Computed values

## tetragonal Pt4Mn (I4/m, no. 87)
r2SCAN meta-GGA results
compression modulus: 227 GPa

## rhombohedral Al2Ca3As2Se2 (R-3m, no. 166), (01-15) surface plane
r²SCAN+rVV10 results
surface energy γ: 0.8 J/m²

## monoclinic HfScYCaO6 (Pc, no. 7)
HSE06 hybrid DFT results
V/N: 12 Å³/atom

## CsCaGeTe3 (P-31m)
r²SCAN+rVV10 results
compression modulus: 24 GPa

## orthorhombic diarsenic pentoxide (As2O5) (P212121, no. 19)
r²SCAN+rVV10 results
calculated energy band gap: 2.7 eV

## trigonal GaInHf3B3 (P321, no. 150)
r2SCAN meta-GGA results
magnetization M: 0.0 Bohr magnetons per atom

## CsTa28Nb16Bi8 (Amm2)
r2SCAN meta-GGA results
magnetization M: 0.0 Bohr magnetons per atom

## RhSiTe (P21/c), (100) surface
RPBE results
H adsorption energy (RPBE): 0.30 eV

## monoclinic Ca5SrGe2Se4S4 (Cm, no. 8)
r²SCAN+rVV10 results
ΔH_f: -1.8 eV per atom

## orthorhombic magnesium germanium phosphide (MgGeP2) (Pca21, no. 29)
r2SCAN meta-GGA results
magnetization M: 0.0 Bohr magnetons per atom

## tetragonal NiLa2BaO5 (P-421m, no. 113), element: O
r²SCAN, with a core hole results
mean E_B(O 1s) with the core hole included: 529.24 eV
site-to-site spread in O 1s binding energy (max − min): 0.23 eV

## trigonal Mo2SnO8 (P-3m1, no. 164)
HSE06 hybrid DFT results
calculated energy band gap: 5.3 eV

## triclinic Si39P2Se40S39 (P1, no. 1)
vdW-DF3-opt2 results
V/N: 24 Å³/atom

## rhombohedral Pt3Ni4 (R3, no. 146)
r2SCAN meta-GGA results
ΔH_f: -0.1 eV per atom

## monoclinic Nb7Sn3O20 (C2/c, no. 15)
r2SCAN meta-GGA results
volumetric mass density: 5.68 g cm⁻³
signed distance to the hull of all other phases (positive above): 15 meV per atom
cohesive energy: 6.32 eV per atom
density of states at the Fermi level: 0.14 per eV per atom

## CaTi2O5 (Cmcm)
r2SCAN meta-GGA results
shear elastic modulus: 53 GPa
modulus of elasticity in tension: 143 GPa

## monoclinic IrNi40Te32 (Pm, no. 6)
r2SCAN meta-GGA results
ΔH_f: -0.2 eV per atom

## BiReO5 (P212121)
r2SCAN meta-GGA results
V/N: 18 Å³/atom

## monoclinic GaAg4Pt4 (C2/m, no. 12)
revTPSS results
magnetization M: 0.0 Bohr magnetons per atom

## rhombohedral rubidium germanium iodide
r²SCAN+rVV10 results
magnetization M: 0.0 Bohr magnetons per atom

## Mg2C3 (C2/m), (20-1) surface
the study of adsorption in HSE06+D4 (starting from r²SCAN's structures) results
adsorption energy of oxygen from HSE06 with the D4 dispersion correction: 0.17 eV
adsorption energy of sulfur from HSE06 with the D4 dispersion correction: -0.90 eV
E_ads(O) − E_ads(S) (HSE06+D4): 1.07 eV

## orthorhombic BiMg2O6As (Pnma, no. 62)
HSE06 hybrid DFT results
calculated energy band gap: 4.8 eV

## tetragonal Al3FeSb4 (P-4m2, no. 115)
r2SCAN meta-GGA results
maximum local magnetic moment: 3.38 μB
J_s: 0.00 T
energy of the lowest non-ferromagnetic order relative to the ferromagnetic state: -314 meV per magnetic atom

## Ni4Ga4Sn (P4/nmm), (001) surface, no spin
r2SCAN meta-GGA results
workfunction: 4.6 eV